Calculated properties

NbW2B6 (R-3m) by r2SCAN-L (remark: doubtful: it includes the strain energy of another functional's geometry) → enthalpy of mixing ΔH_mix from the P6/mmm end members NbB2 and WB2 -19.82 meV atom⁻¹
Nb2WB6 (R-3m) by r2SCAN-L (remark: doubtful: it includes the strain energy of another functional's geometry) → enthalpy of mixing ΔH_mix from the P6/mmm end members NbB2 and WB2 -7.454 meV atom⁻¹